Calculated properties

When Cl substituting for Si at the (113) twin boundary in C54 TiSi2 (substituting on the most compressed Si site, one solute atom per 0.72 nm², with a the shortest axis and c the longest) is calculated with r2SCAN (remark: not checked against measurements), the segregation energy relative to a substitutional site in bulk TiSi2 (negative = favorable segregation) is -0.30 eV. When orthorhombic tungsten monoboride ((001) surface orientation, in-plane transport direction orthogonal to [100], no grain boundaries, purely diffuse surface scattering) is calculated with r2SCAN + a Boltzmann size-effect model (remark: not checked against measurements; its bulk resistivity comes from a calculation that missed its lab check), the film resistivity ρ at t = 5 nm, T = 295 K is 22.7 μΩ cm, the film resistivity ρ at t = 10 nm, T = 295 K is 17.3 μΩ cm and the film resistivity ρ at t = 20 nm, T = 295 K is 14.6 μΩ cm.